{"compound": "ZnInAl", "space_group": "P4/nmm", "method": "PET-OMAD-S (machine-learned potential)", "volume [A^3/atom]": 19.0}
{"compound": "orthorhombic Ta2NbV3Mn6", "space_group": "Cmmm", "method": "MACE-MPA-0 (machine-learned potential)", "volume [A^3/atom]": 13.2}